Q: What does r2SCAN+U+rVV10 give for Cu$_2$CoBr$_5$ (copper cobalt bromide) (Cm)?
A: The states at the Fermi level per eV per atom of its element (Cu 3d) is 0.77, the states at the Fermi level per eV per atom of its element (Co 3d) is 0.023 and the states at the Fermi level per eV per atom of its element (Br 4p) is 0.26.

Q: What does DFT-r2SCAN give for the Nb-W-Rh compound Nb$_5$W$_4$Rh (P4/mmm)?
A: The states at the Fermi level per eV per atom of its element (Nb 4d) is 0.44, the states at the Fermi level per eV per atom of its element (W 5d) is 0.49 and the states at the Fermi level per eV per atom of its element (Rh 4d) is 0.58.

Q: What does DFT-r2SCAN give for rhombohedral MgHfP₂ (No. 166)?
A: The states at the Fermi level per eV per atom of its element (Hf 5d) is 0.20 and the states at the Fermi level per eV per atom of its element (P 3p) is 0.15.

Task: estimate the DFT-r2SCAN result for the Ti-Pd-Cu-Sn compound TiPdCuSn (F$\bar{4}$3m).
Answer: states at the Fermi level per eV per atom of its element (Ti 3d) 1.26, states at the Fermi level per eV per atom of its element (Pd 4d) 0.21, states at the Fermi level per eV per atom of its element (Cu 3d) 0.052, states at the Fermi level per eV per atom of its element (Sn 5s) 0.019 and states at the Fermi level per eV per atom of its element (Sn 5p) 0.17

Task: estimate the DFT-r2SCAN result for the Ag-Zn compound Ag$_5$Zn (R32).
Answer: states at the Fermi level per eV per atom of its element (Ag 4d) 0.038 and states at the Fermi level per eV per atom of its element (Zn 3d) 0.004

Q: What does DFT-r2SCAN give for the Ca-Cu-Au compound CaCuAu$_3$ (I4mm)?
A: The states at the Fermi level per eV per atom of its element (Ca 3d) is 0.41, the states at the Fermi level per eV per atom of its element (Cu 3d) is 0.093 and the states at the Fermi level per eV per atom of its element (Au 5d) is 0.094.

Q: What does DFT-r2SCAN give for the Mg-Hf-In compound MgHf$_{12}$In$_3$ (P4/mmm)?
A: The states at the Fermi level per eV per atom of its element (Hf 5d) is 0.94, the states at the Fermi level per eV per atom of its element (In 5s) is 0.019 and the states at the Fermi level per eV per atom of its element (In 5p) is 0.21.

Task: estimate the r2SCAN+rVV10 result for Ba$_2$TaAs$_3$ (barium tantalum arsenide) (Cmcm).
Answer: states at the Fermi level per eV per atom of its element (Ba 5d) 0.30, states at the Fermi level per eV per atom of its element (Ta 5d) 0.68, states at the Fermi level per eV per atom of its element (As 4s) 0.013 and states at the Fermi level per eV per atom of its element (As 4p) 0.15

Q: What does DFT-r2SCAN give for the Hf-In compound Hf$_2$In$_3$ (P4/m)?
A: The states at the Fermi level per eV per atom of its element (Hf 5d) is 0.82, the states at the Fermi level per eV per atom of its element (In 5s) is 0.037 and the states at the Fermi level per eV per atom of its element (In 5p) is 0.16.

Q: What does DFT-r2SCAN give for the La-Au-Al compound LaAu$_2$Al (R$\bar{3}$m)?
A: The states at the Fermi level per eV per atom of its element (La 5d) is 1.11, the states at the Fermi level per eV per atom of its element (La 4f) is 0.12, the states at the Fermi level per eV per atom of its element (Au 5d) is 0.092 and the states at the Fermi level per eV per atom of its element (Al 3p) is 0.84.

Q: What does DFT-r2SCAN give for Na14LiBa14N6 (Fm-3m)?
A: The states at the Fermi level per eV per atom of its element (Ba 5d) is 0.41 and the states at the Fermi level per eV per atom of its element (N 2p) is 0.12.

Q: What does DFT-r2SCAN give for the Sr-Cu-Zn compound SrCuZn$_6$ (P4/mmm)?
A: The states at the Fermi level per eV per atom of its element (Sr 4d) is 0.75, the states at the Fermi level per eV per atom of its element (Cu 3d) is 0.066 and the states at the Fermi level per eV per atom of its element (Zn 3d) is 0.007.

Task: estimate the r2SCAN+rVV10 result for PrAs (praseodymium arsenide) (P4/mmm).
Answer: states at the Fermi level per eV per atom of its element (Pr 5d) 0.37, states at the Fermi level per eV per atom of its element (As 4s) 0.007 and states at the Fermi level per eV per atom of its element (As 4p) 0.13

Task: estimate the DFT-r2SCAN result for Sc3ZrC2S2 (P3m1).
Answer: states at the Fermi level per eV per atom of its element (Sc 3d) 0.43, states at the Fermi level per eV per atom of its element (Zr 4d) 0.57, states at the Fermi level per eV per atom of its element (C 2p) 0.059 and states at the Fermi level per eV per atom of its element (S 3p) 0.046

Q: What does DFT-r2SCAN give for RaHg$_4$F$_{12}$ (radium mercury fluoride) (Im$\bar{3}$m)?
A: The states at the Fermi level per eV per atom of its element (Ra 6d) is 0.006, the states at the Fermi level per eV per atom of its element (Hg 5d) is 0.44 and the states at the Fermi level per eV per atom of its element (F 2p) is 0.25.

Task: estimate the DFT-r2SCAN result for the Ti-Mn-Ir compound Ti$_5$MnIr$_6$ (Immm).
Answer: states at the Fermi level per eV per atom of its element (Ti 3d) 0.77, states at the Fermi level per eV per atom of its element (Mn 3d) 0.48 and states at the Fermi level per eV per atom of its element (Ir 5d) 0.23